First-principles data

Within DFT-r2SCAN, Li2NiHfO4 in I-4m2 is found to have a ΔHf of -2.54 eV per atom. Within DFT-r2SCAN, TaMoC in P31m is found to have a net magnetization of 0.00 μB per atom. RbNaMg3O4 in Cm was studied in DFT-HSE06, where its theoretical direct band gap equals 4.23 eV. type-I clathrate Ba4Cu3Ge20 was studied in DFT-r2SCAN, where its density equals 5.97 g/cm3, its decomposition energy ΔEd (compound minus competing phases) equals -39 meV/atom, its cohesive energy equals 3.93 eV per atom and its electronic DOS g(EF) equals 0.31 per eV per atom. Within DFT-r2SCAN, K3Mo2NF6 in I4/mmm is found to have a net magnetization of 0.00 μB per atom. Within DFT-r2SCAN, Cs2VP2 in Ibam is found to have a ΔHf of -0.68 eV per atom. Rb2HfTeO6 in Fm-3m was studied in DD-r²SCANH with spin-orbit coupling, where its theoretical electronic band gap equals 5.10 eV. CsMnCrF6 in Imma was studied in r²SCAN+U, where its density equals 4.01 g/cm3 and its decomposition energy ΔEd (compound minus competing phases) equals -25 meV/atom. Experiment gives CsMnCrF6 (cubic, Fd-3m) a density of 4.086 g/cm³ (X-ray density). Within DFT-r2SCAN, Mg2Pt in I4/mcm is found to have a density of 7.21 g/cm3, a decomposition energy ΔEd (compound minus competing phases) of -18 meV/atom, a cohesive energy of 3.77 eV per atom and an electronic DOS g(EF) of 0.23 per eV per atom. rock-salt KBr in Fm-3m was studied in r²SCAN0, where its net magnetization equals 0.00 μB per atom. Within r²SCAN+U, LiBa2NiO4 in I-4 is found to have a net magnetization of 0.38 μB per atom. Within DFT-PBE, TiFe2Co in F-43m is found to have a net magnetization of 1.22 μB per atom. Mg8O7(OH)2 in R-3m was studied in r²SCAN+rVV10, where its ΔHf equals -2.72 eV per atom. LiBe3F7 in R3 was studied in DFT-PBE, where its volume per atom equals 10.3 Å^3/atom. Within DFT-r2SCAN, ThMnCoAs2 in I4/mmm is found to have a density of 9.25 g/cm3, a decomposition energy ΔEd (compound minus competing phases) of 140 meV/atom, a cohesive energy of 4.66 eV per atom and an electronic DOS g(EF) of 0.32 per eV per atom. K2Nb2F11 in I4/mmm was studied in DFT-HSE06, where its theoretical electronic band gap equals 0.00 eV. Within PBE force theorem, KFeHfTe4 in Cm (transition: Néel) is found to have a force-theorem Weiss temperature of -810 K. C2H4N3S2Cl in P-1 was studied in r²SCAN+D4, where its volume per atom equals 12.9 Å^3/atom. Within DFT-r2SCAN, MgCuAl2 in Cmcm is found to have a shear modulus μ of 53 GPa and a tensile modulus of 132 GPa. Within r²SCAN+rVV10, RbPbCl3 in Pnma is found to have a volume per atom of 29.6 Å^3/atom. Within G0W0 from r²SCAN, before the exciton, KPO3 in P212121 is found to have a theoretical fundamental gap from G0W0 without electron–hole interaction of 8.93 eV. Within r²SCAN+D4, Cd2P3I in C2/c is found to have a ΔHf of -0.33 eV per atom. Ni7O8 in Fm-3m was studied in a learned potential, harmonic, on a structure that the potential relaxed and DFT didn't, where its lowest zone-center optical phonon frequency (MLIP, imaginary shown as negative) equals 155 cm-1, its ML-potential frequency of the top Gamma-point phonon excluding the LO shift equals 583 cm-1, its lowest phonon frequency at cell-doubling wavevectors from a machine-learning potential (negative if imaginary) equals 118 cm-1, its largest imaginary phonon frequency from a machine-learning potential (given as negative, 0 if none) equals 0 cm-1, its maximum phonon frequency (machine-learning potential) equals 632 cm-1 and its MLIP-predicted mean phonon wavenumber equals 348 cm-1. KNd2NiO5 in Immm was studied in r²SCAN+U (remark: 4f moments left out), where its largest atomic magnetic moment equals 1.26 Bohr magnetons, its saturation magnetisation μ_0M_s equals 0.09 T, its magnitude of the spin polarization at the Fermi level equals 100 % and its energy advantage of parallel spin alignment over the best alternative arrangement equals 24 meV per magnetic atom.